## C_Si with additional H in the near-interface region of SiO2/4H-SiC(11-20), 6.8 Å on the 4H-SiC side of interface 1
r2SCAN results
remark: one site in one model; the same calculation in HSE06 missed its lab check
+1/0 CTL referenced to the 4H-SiC VBM: 1.09 eV
0/-1 CTL referenced to the 4H-SiC VBM: 2.25 eV

## yttrium adatom on molybdenum (110)
transition-state theory on r2SCAN+rVV10 results
remark: this method missed its lab check on barriers
hopping rate per path in the easiest direction at 25 °C: 9.8e+08 s⁻¹
hopping rate per path in the easiest direction at 100 °C: 4.2e+09 s⁻¹
hopping rate per path in the easiest direction at 250 °C: 2.3e+10 s⁻¹
hopping rate per path in the easiest direction at 400 °C: 5.7e+10 s⁻¹